Computed values

L10 CoPt in P4/mmm, no spin | AM05 (remark: doubtful: it includes the strain energy of another functional's geometry) | E − E(FM start) 315.0 meV per Co atom
cadmium cobalt oxide (CdCoO2) in Pmc21, (100)-layered antiferromagnetic order | r2SCAN meta-GGA (remark: doubtful: it includes the strain energy of another functional's geometry) | E − E(FM start) -41.20 meV per Co atom
intermetallic Co3Pt3Al2 in Fmmm, spin-unpolarized | WC (remark: doubtful: it includes the strain energy of another functional's geometry) | E − E(FM start) 63.59 meV per Co atom
cobalt silicide (Co2Si) in Fm-3m, (110)-layered antiferromagnetic order | r2SCAN meta-GGA (remark: doubtful: it includes the strain energy of another functional's geometry) | E − E(FM start) 5.97 meV per Co atom
intermetallic TaNb3Co8 in P3m1, spin-unpolarized | DFT-LDA (remark: doubtful: it includes the strain energy of another functional's geometry) | E − E(FM start) -0.79 meV per Co atom
intermetallic CoAg2Al3 in P3m1, (0001)-layered antiferromagnetic order | BLYP (remark: doubtful: it includes the strain energy of another functional's geometry) | E − E(FM start) 30.54 meV per Co atom
intermetallic CoPd in P3m1, spin-unpolarized | DFT (PBE) (remark: doubtful) | E − E(FM start) 441.0 meV per Co atom
β-Co, (001)-layered antiferromagnetic order | WC (remark: doubtful: it includes the strain energy of another functional's geometry) | E − E(FM start) 178.4 meV per Co atom